Computed values

RPBE ΔSCF on r2SCAN+rVV10 geometries run on bare Ni(111) (remark: its calibration, in a metal, may not carry over) finished: Ni 2p3/2 core-electron binding energy (CEBE) in the bulk interior, with respect to E_F and calibrated to a single experimental line = 852.08 eV
PBEsol ΔSCF on r2SCAN+rVV10 geometries run on clean NiAl(110) surface, surface Ni atom (bonded to 6 Al and 4 Ni, and to C of the adsorbate; 0.1 Å below the adsorbate-free surface's top heavy atom) beside intact adsorbed CF3COOH, coverage 1.08 per nm² (remark: its lab check passed, but had no case like this) finished: Ni 2p3/2 binding energy (referenced to the Fermi level, calibrated to one measured line) = 853.04 eV, Ni 2p3/2 binding energy shift relative to the substrate peak = 0.17 eV
PBEsol ΔSCF on r2SCAN+rVV10 geometries run on bare NiSi(010), in the setting Pnma, whose b is the shortest axis, surface Ni atom (bonded to 4 Si, and to Al of the adsorbate; 0.1 Å below the adsorbate-free surface's top heavy atom) beside reacted AlMe2(OiPr) (split into C4H10AlO (on Ni and Si) and CH3 (on Si)), coverage 0.44 per nm² (remark: its lab check passed, but had no case like this; the thin slab distorts; the surface is metastable, as it has a lower form; its calibration, in a metal, may not carry over; other products may be lower) finished: Ni 2p3/2 binding energy (referenced to the Fermi level, calibrated to one measured line) = 853.21 eV